DD-r2SCAN gives Si on Hf's site in monoclinic HfO2 (P21/c) (in its lowest form at each charge) (remark: not checked against measurements) a charge-state -1 relaxation volume, Fermi level pinned to the valence band edge of 5.8 Å³ and a V_rel (q = -1, EF = CBM) of 4.5 Å³. HSE gives the P–vacancy complex (PC–VC) in 4H-SiC (in its lowest form at each charge) (remark: not checked against measurements) a charge-state -1 relaxation volume, Fermi level pinned to the valence band edge of 10.2 Å³, a V_rel (q = -1, EF = CBM) of 9.8 Å³, a sensitivity of the defect formation energy to biaxial tensile strain in the (001) plane, charge state -1, electron chemical potential at the VBM of -124 meV/%, a strain sensitivity of the defect formation energy under [100] uniaxial tensile stress, signed minimum over orientations (q = -1, Fermi level at VBM) of -178 meV/% and an upper limit over orientations of the formation energy vs. tensile strain slope, uniaxial stress along [100], charge -1, Fermi energy at the valence band edge of 18 meV/%. DD-r2SCAN predicts that a Ru substitutional (RuSi) in Si (in its lowest form at each charge) has a defect relaxation volume for q = 0 of -2.8 Å³, a biaxial strain coefficient of the formation energy, (001) plane, tensile strain positive, charge state q = 0 of 22 meV/% and a slope of defect formation energy vs. axial tensile strain, uniaxial stress in the [110] direction, q = 0 of 10 meV/%.